DFT results

## Ir₄In₂CaGe₄, (001)-cut slab, roughly 13 angstroms thick, using the ordered phase's crystallographic axes
LDA results
electron work function: 4.97 eV

## K₆AsBi(112̄0) surface in P6̄m2, No. 187, film thickness 5.9 Å
WC results
remark: doubtful: it includes the strain energy of another functional's geometry
E_surf: 0.24 J m-2

## TiZrGe(101̄0) surface in P6̄2m, No. 189, film thickness 18.3 Å
GGA-PBEsol results
density of states N(E) averaged over approximately EF ± 0.2 eV: 0.846 states/eV per atom

## Hf₆Sb₂As(101̄0) surface in P6̄2m, No. 189, film thickness 6.5 Å
vdW-DF results
electron work function: 3.54 eV

## AlSr₃O in Pm3̄m, No. 221, neutral hydrogen interstitial, periodic cell with 40 atoms
LDA (VWN) results
density of states N(E) averaged over approximately EF ± 0.4 eV: 0.629 states/eV per atom

## CuNiY in Pmma, No. 51, neutral nickel vacancy, periodic cell with 24 atoms
GGA-PBEsol results
density of states N(E) averaged over approximately EF ± 0.4 eV: 0.659 states/eV per atom

## Mg₃BN₃ in P4/mmm, No. 123, phosphorus replacing boron, 1 of 8 replaced
HISS results
theoretical maximum bandgap in the neighbourhood of the Fermi energy: 0.916 eV
theoretical gap between the highest occupied and lowest unoccupied levels: 0.000 eV
maximum local spin moment: 0.140 Bohr magnetons

## Ga₃Sc₉O₂ in P3̄m1, No. 164, neutral scandium vacancy (14-fold site), 28-atom supercell, referenced to the pure elements
MACE-MPA-0 (machine-learned potential) results
formation energy E_f: 0.82 eV

## V4C3 in Cmmm
rev-vdW-DF2 results
density of states N(E) averaged over approximately EF ± 0.4 eV: 0.603 states/eV per atom

## CoCrV₂ in P4/mmm, No. 123, neutral chromium vacancy, periodic cell with 32 atoms
PBEsol+DMFT results
largest lasting magnetic moment of any d shell in the paramagnetic regime: 0.505 Bohr magnetons
largest instantaneous d-shell moment m_inst: 1.926 Bohr magnetons

## BiSnIn₃ in C2/m, No. 12, gallium replacing indium (next to 3 Bi, 6 In and 3 Sn), 1 of 18 replaced
GGA-PBEsol results
remark: doubtful: the k-mesh, or the interpolation on it, may be too coarse
unit cell dimension a: 10.73 angstrom
unit-cell parameter b: 4.623 angstrom
c: 10.82 angstrom

## IrWO₄(010) surface in Cmmm, No. 65, film thickness 13.4 Å
r²SCAN results
E_surf: 1.01 J m-2